r2SCAN gives Hf2ZrNi4Ge2Si2 [#44] a speed of sound (shear waves, polycrystal) of 3.439 km/s and a Debye temperature from elastic constants of 467.6 K.

HISS gives a sheet of SiSe [Cmc21] (2 layers) an electron effective mass m* of 0.28 mₑ.